compound, symmetry, system, method, linear thermal expansion at 300 K in dynamics under a universal potential [10⁻⁶/K]
Ba2Zn3Si2O9, R3, temperature: 1200, "PET-MAD, by classical dynamics at 300 K", 14.9
Dy2ScS3, I4/mmm, temperature: 1200, "PET-OMat, by classical dynamics at 300 K", 14.5
NpCoB4, Pbam, temperature: 1600, "PET-OMat, by classical dynamics at 300 K", 9.6
MnNiAs, F-43m, temperature: 1200, "PET-OMat, by classical dynamics at 300 K", 13.1
LuScPt2In, P42/mnm, temperature: 1200, "PET-MAD, by classical dynamics at 300 K", 13.3
CaCu4MgO8, I-4, temperature: 1600, "PET-MAD, by classical dynamics at 300 K", 13.2
Lu6Ni9Zn14, Fm-3m, temperature: 800, "PET-MAD, by classical dynamics at 300 K", 16.8